Simulation summary

compound; space group; system; method; result
Ga2Mg2SrN4; P4/m; carriers: holes; HSE06; "HSE06 hole effective mass along the lightest direction 0.69 mₑ; largest eigenvalue of the HSE06 hole effective mass tensor 9.05 mₑ; assured valence-band density of states effective mass at the HSE06 level 2.69 mₑ; hole Fermi surface complexity factor (HSE06) 2.7; assured HSE06 complexity factor for holes 1.9; smallest HSE06 direct gap between the top two valence bands near the band edge 0.02 eV"
chalcopyrite MgSiAs2; I-42d; (110) surface; r2SCAN; r2SCAN molecular adsorption energy of NH3 -1.34 eV